Computed values

crystal & symmetry & case & method & remark & result \\
\hline
bare RuAl(110) surface & - & surface Al atom (bonded to 6 Ru and 4 Al, and to Cl of the adsorbate; 0.1 Å below the adsorbate-free surface's top heavy atom; one of 2 alike) beside reacted InCl3 (split into ClIn (on Ru) and 2 × Cl (on Al and Ru)), adsorbed at a surface density of 1.00 × 10¹⁴ per cm² & PBEsol ΔSCF on r2SCAN+rVV10 geometries & its lab check passed, but had no case like this; its calibration, in a metal, may not carry over; other products may be lower & binding energy E$_{b}$ of the aluminum 2p3/2 level with respect to the Fermi energy after calibration to one experimental line 72.31 eV \\
bare TiN(100) surface & - & reaction Mo(NtBu)2(NMe2)2 → Mo(NtBu)2(NMe2)* + NMe2* (Mo(NtBu)2(NMe2)2 = bis(tert-butylimido)bis(dimethylamido)molybdenum) at a full inhibitor layer of acetic acid (bound by AcOH → C2H3O2* + ½ H2; 5.6 per nm²), cell footprint 1.78 nm², gas pressure set to 10 Pa & transition-state theory on rev-vdW-DF2//r2SCAN+rVV10 & not checked against measurements; a higher saddle may lie on the way; a surface atom is drawn up, over an unknown barrier; from a constrained structure, not a true saddle; its electronic state is in doubt; the inhibitors move aside, over an unknown barrier; with estimated vibrations & log10 of the surface reaction rate constant relative to the adsorbed state, k in s⁻¹, T = 250 °C -27.1 \\
gaseous IrHF3⁺ & - & singlet, cation of: trifluorohydridoiridium & B2GP-PLYP-D3(BJ)//ωB97X-D3(BJ) & - & electronic energy of the triplet state with respect to the singlet state 0.50 eV \\
monoclinic HfO2 & P21/c & interstitial Co, charge 0, spin 1/2, about C1 symmetry, nucleus: O with 1 Co at 2.01 Å and 3 Hf at 2.12 to 2.16 Å, 2.01 Å from the atom with the most spin & r2SCAN on HSE06 geometries & in a test radical the isotropic part was over 25% off the all-electron value & ¹⁷O A$_{iso}$ -11.8 MHz; anisotropic ¹⁷O hyperfine coupling constant b (A∥ = a + 2b) -3.63 MHz \\